Calculated properties

r²SCAN+U run on trigonal Ir2NiF9 (No. 150) finished: ⟨ωph⟩ = 293 cm^-1, Debye temperature θD from the average phonon frequency = 561 K, largest phonon band gap = 123 cm^-1, ZPVE = 54.4 meV/atom, specific heat at constant volume at 298 K = 0.402 J g⁻¹ K⁻¹
r2SCAN run on Ba2SnO2Se2 (I4/mmm) finished: mean phonon frequency ⟨ω⟩ for Ba atoms = 100 cm^-1, mean phonon frequency ⟨ω⟩ for Sn atoms = 153 cm^-1, mean phonon frequency ⟨ω⟩ for O atoms = 277 cm^-1, mean phonon frequency ⟨ω⟩ for Se atoms = 138 cm^-1
r²SCAN+rVV10 run on MnGeSe4 (P2/m) finished: mean phonon frequency ⟨ω⟩ for Mn atoms = 219 cm^-1, mean phonon frequency ⟨ω⟩ for Ge atoms = 154 cm^-1, mean phonon frequency ⟨ω⟩ for Se atoms = 143 cm^-1
r²SCAN+U run on orthorhombic ferrous sulphate (FeSO4) (No. 62) finished: mean phonon frequency ⟨ω⟩ for Fe atoms = 187 cm^-1, mean phonon frequency ⟨ω⟩ for S atoms = 692 cm^-1, mean phonon frequency ⟨ω⟩ for O atoms = 518 cm^-1
r²SCAN+rVV10 run on cubic ordered Mg0.25Hg0.75Te (No. 215) finished: mean phonon frequency ⟨ω⟩ for Mg atoms = 226 cm^-1, mean phonon frequency ⟨ω⟩ for Hg atoms = 58 cm^-1, mean phonon frequency ⟨ω⟩ for Te atoms = 105 cm^-1
r²SCAN+rVV10 run on orthorhombic ordered BaTe0.75Se0.25 (No. 65) finished: mean phonon frequency ⟨ω⟩ for Ba atoms = 82 cm^-1, mean phonon frequency ⟨ω⟩ for Te atoms = 85 cm^-1, mean phonon frequency ⟨ω⟩ for Se atoms = 97 cm^-1
r²SCAN+U run on cubic GaNi2O4 (No. 227) finished: mean phonon frequency ⟨ω⟩ for Ni atoms = 264 cm^-1, mean phonon frequency ⟨ω⟩ for Ga atoms = 232 cm^-1, mean phonon frequency ⟨ω⟩ for O atoms = 415 cm^-1
r2SCAN run on monoclinic cobalt iodate (Co(IO3)2) (No. 4) finished: mean phonon frequency ⟨ω⟩ for Co atoms = 197 cm^-1, mean phonon frequency ⟨ω⟩ for I atoms = 196 cm^-1, mean phonon frequency ⟨ω⟩ for O atoms = 402 cm^-1
r2SCAN run on marcasite iron disulphide finished: mean phonon frequency ⟨ω⟩ for Fe atoms = 288 cm^-1, mean phonon frequency ⟨ω⟩ for S atoms = 342 cm^-1
r2SCAN run on rhombohedral caesium chlorate (CsClO3) (No. 160) finished: mean phonon frequency ⟨ω⟩ for Cs atoms = 58 cm^-1, mean phonon frequency ⟨ω⟩ for Cl atoms = 478 cm^-1, mean phonon frequency ⟨ω⟩ for O atoms = 404 cm^-1
r²SCAN+rVV10 run on tetragonal InKTe2 (No. 140) finished: mean phonon frequency ⟨ω⟩ for K atoms = 101 cm^-1, mean phonon frequency ⟨ω⟩ for In atoms = 115 cm^-1, mean phonon frequency ⟨ω⟩ for Te atoms = 93 cm^-1
r2SCAN run on CaMg(AsO4)F (C2/c) finished: mean phonon frequency ⟨ω⟩ for Ca atoms = 195 cm^-1, mean phonon frequency ⟨ω⟩ for Mg atoms = 344 cm^-1, mean phonon frequency ⟨ω⟩ for As atoms = 336 cm^-1, mean phonon frequency ⟨ω⟩ for O atoms = 460 cm^-1, mean phonon frequency ⟨ω⟩ for F atoms = 331 cm^-1
r²SCAN+U run on gadolinium orthoferrite (GdFeO3) finished: mean phonon frequency ⟨ω⟩ for Gd atoms = 129 cm^-1, mean phonon frequency ⟨ω⟩ for Fe atoms = 257 cm^-1, mean phonon frequency ⟨ω⟩ for O atoms = 406 cm^-1
r2SCAN run on BaRh2P2 (I4/mmm) finished: mean phonon frequency ⟨ω⟩ for Ba atoms = 78 cm^-1, mean phonon frequency ⟨ω⟩ for Rh atoms = 170 cm^-1, mean phonon frequency ⟨ω⟩ for P atoms = 278 cm^-1
r²SCAN+rVV10 run on tetragonal BiSr2Ba2SbO (No. 107) finished: mean phonon frequency ⟨ω⟩ for Ba atoms = 76 cm^-1, mean phonon frequency ⟨ω⟩ for Sr atoms = 119 cm^-1, mean phonon frequency ⟨ω⟩ for Bi atoms = 69 cm^-1, mean phonon frequency ⟨ω⟩ for Sb atoms = 93 cm^-1, mean phonon frequency ⟨ω⟩ for O atoms = 260 cm^-1
r²SCAN+U run on tetragonal RhCrGeO6 (No. 102) finished: ⟨ωph⟩ = 429 cm^-1, Debye temperature θD from the average phonon frequency = 824 K, largest phonon band gap = 54 cm^-1, ZPVE = 79.8 meV/atom, specific heat at constant volume at 298 K = 0.485 J g⁻¹ K⁻¹
r²SCAN+rVV10 run on BSeF (P3m1) finished: mean phonon frequency ⟨ω⟩ for B atoms = 665 cm^-1, mean phonon frequency ⟨ω⟩ for Se atoms = 188 cm^-1, mean phonon frequency ⟨ω⟩ for F atoms = 328 cm^-1
r2SCAN run on RbAuO2 (Cmcm) finished: mean phonon frequency ⟨ω⟩ for Rb atoms = 85 cm^-1, mean phonon frequency ⟨ω⟩ for Au atoms = 147 cm^-1, mean phonon frequency ⟨ω⟩ for O atoms = 429 cm^-1
r2SCAN run on YAu2Si2 (I4/mmm) finished: mean phonon frequency ⟨ω⟩ for Y atoms = 114 cm^-1, mean phonon frequency ⟨ω⟩ for Au atoms = 75 cm^-1, mean phonon frequency ⟨ω⟩ for Si atoms = 290 cm^-1
r2SCAN run on triclinic PdP3O9 (No. 2) finished: mean phonon frequency ⟨ω⟩ for Pd atoms = 217 cm^-1, mean phonon frequency ⟨ω⟩ for P atoms = 626 cm^-1, mean phonon frequency ⟨ω⟩ for O atoms = 533 cm^-1
r2SCAN run on tetragonal ZnYSbO (No. 129) finished: mean phonon frequency ⟨ω⟩ for Y atoms = 157 cm^-1, mean phonon frequency ⟨ω⟩ for Zn atoms = 126 cm^-1, mean phonon frequency ⟨ω⟩ for Sb atoms = 109 cm^-1, mean phonon frequency ⟨ω⟩ for O atoms = 387 cm^-1
r2SCAN run on ScB2C2 (Pbam) finished: mean phonon frequency ⟨ω⟩ for Sc atoms = 243 cm^-1, mean phonon frequency ⟨ω⟩ for B atoms = 742 cm^-1, mean phonon frequency ⟨ω⟩ for C atoms = 725 cm^-1
r2SCAN run on BaSrPtO3 (C2/m) finished: mean phonon frequency ⟨ω⟩ for Ba atoms = 110 cm^-1, mean phonon frequency ⟨ω⟩ for Sr atoms = 138 cm^-1, mean phonon frequency ⟨ω⟩ for Pt atoms = 144 cm^-1, mean phonon frequency ⟨ω⟩ for O atoms = 353 cm^-1
r2SCAN run on cubic MnMg6Se8 (No. 225) finished: mean phonon frequency ⟨ω⟩ for Mg atoms = 206 cm^-1, mean phonon frequency ⟨ω⟩ for Mn atoms = 209 cm^-1, mean phonon frequency ⟨ω⟩ for Se atoms = 136 cm^-1
r²SCAN+U run on monoclinic NiCrO5P (No. 15) finished: mean phonon frequency ⟨ω⟩ for Ni atoms = 226 cm^-1, mean phonon frequency ⟨ω⟩ for Cr atoms = 321 cm^-1, mean phonon frequency ⟨ω⟩ for P atoms = 656 cm^-1, mean phonon frequency ⟨ω⟩ for O atoms = 522 cm^-1
r²SCAN+rVV10 run on orthorhombic ordered BaSe0.25S0.75 (No. 65) finished: mean phonon frequency ⟨ω⟩ for Ba atoms = 89 cm^-1, mean phonon frequency ⟨ω⟩ for Se atoms = 116 cm^-1, mean phonon frequency ⟨ω⟩ for S atoms = 173 cm^-1
r2SCAN run on monoclinic gadolinium disilicate (Gd2Si2O7) (No. 14) finished: mean phonon frequency ⟨ω⟩ for Gd atoms = 129 cm^-1, mean phonon frequency ⟨ω⟩ for Si atoms = 594 cm^-1, mean phonon frequency ⟨ω⟩ for O atoms = 491 cm^-1
r2SCAN run on Sr3Ga3N5 (P-1) finished: mean phonon frequency ⟨ω⟩ for Sr atoms = 135 cm^-1, mean phonon frequency ⟨ω⟩ for Ga atoms = 227 cm^-1, mean phonon frequency ⟨ω⟩ for N atoms = 454 cm^-1
r²SCAN+rVV10 run on hexagonal ordered Ba0.25Ca0.75Te (No. 194) finished: mean phonon frequency ⟨ω⟩ for Ba atoms = 88 cm^-1, mean phonon frequency ⟨ω⟩ for Ca atoms = 156 cm^-1, mean phonon frequency ⟨ω⟩ for Te atoms = 90 cm^-1
r²SCAN+U run on tetragonal Mn2RbCs2F7 (No. 139) finished: mean phonon frequency ⟨ω⟩ for Cs atoms = 71 cm^-1, mean phonon frequency ⟨ω⟩ for Rb atoms = 86 cm^-1, mean phonon frequency ⟨ω⟩ for Mn atoms = 203 cm^-1, mean phonon frequency ⟨ω⟩ for F atoms = 220 cm^-1
r2SCAN run on orthorhombic CoTiP (No. 62) finished: mean phonon frequency ⟨ω⟩ for Ti atoms = 260 cm^-1, mean phonon frequency ⟨ω⟩ for Co atoms = 236 cm^-1, mean phonon frequency ⟨ω⟩ for P atoms = 365 cm^-1
r2SCAN run on rhombohedral InBiCa2O6 (No. 148) finished: mean phonon frequency ⟨ω⟩ for Ca atoms = 200 cm^-1, mean phonon frequency ⟨ω⟩ for Bi atoms = 163 cm^-1, mean phonon frequency ⟨ω⟩ for In atoms = 175 cm^-1, mean phonon frequency ⟨ω⟩ for O atoms = 380 cm^-1